First-principles data

| crystal | system | functional | remark | reverse barrier [eV] |
|---|---|---|---|---|
| a Si dangling bond (backed by three O) near the interface of SiO2 on Si(001) (model 2) | 2.6 Å into the amorphous SiO2 from interface 1, total charge 0, reaction: Si• + H2O → Si-OH + H | r2SCAN meta-GGA | one path at one site in one model; the bonds that change differ from those named; the products have a lower arrangement; not checked against measurements | 0.84 |